{"formula": "As4CuZr2", "sg": "#115", "xc": "HSE12s+SOC", "electronic DOS in a window of about ±0.2 eV centered on the Fermi energy [states/eV per atom]": 0.159}
{"formula": "HfMgN2", "sg": "#166", "xc": "r²SCAN", "cell volume per atom [A^3/atom]": 11.2}
{"formula": "AgAu2Sn", "sg": "#119", "xc": "TM", "cell volume per atom [A^3/atom]": 18.3}
{"formula": "Ga2STe", "sg": "#164", "case": "strained +4.5% in shear between [1-100] and [0001]", "xc": "HSE06+D3", "calculated min. direct gap [eV]": 1.501, "strain energy Es [meV/atom]": 0.907, "shear stress σs [GPa]": 0.252}
{"formula": "RbPtO6I", "sg": "P312", "xc": "SevenNet-0 (machine-learned potential)", "elastic modulus C44 [GPa]": 11.93, "Poisson's ratio from the Hill-averaged bulk and shear moduli": 0.323, "speed of sound (longitudinal, polycrystalline) [km s⁻¹]": 3.611, "transverse wave speed cT in a polycrystalline solid [km s⁻¹]": 1.847, "elastic-constant Debye temperature TD [K]": 238.3}
{"formula": "BaO4S", "sg": "#141", "xc": "HSE06", "calculated min. direct gap [eV]": 7.274}
{"formula": "SrMgZnAl", "sg": "F-43m", "case": "at 1.5 GPa", "xc": "WC", "electronic DOS in a window of about ±0.2 eV centered on the Fermi energy [states/eV per atom]": 0.326, "average electron speed at the Fermi level [10⁵ m/s]": 8.768}
{"formula": "C3Ta2V4", "sg": "#156", "xc": "r²SCAN-L", "remark": "doubtful: it includes the strain energy of another functional's geometry", "enthalpy of formation [eV per atom]": -0.54}